Computed values

compound; symmetry; case; theory; remark; surface energy [J/m2]
(110) CsCl-type AuTm surface; Pm-3m, #221; slab thickness = 7.5 Å; r2SCAN; doubtful: the cells may be in different spin or electronic states, so their differences needn't come from the stated change; 0.63
MoRuAl; I4mm; (110) surface, 10.4 Å film; r2SCAN+SOC; -; 2.57
ZnSiSb2; I-42d; (110) surface, 12.8 Å film; PET-OMAD-S (machine-learned potential); -; 0.60
(10-11) rhombohedral intermetallic Ti7Cr6 surface; R-3m, #166; slab thickness = 8.2 Å; r2SCAN; -; 2.56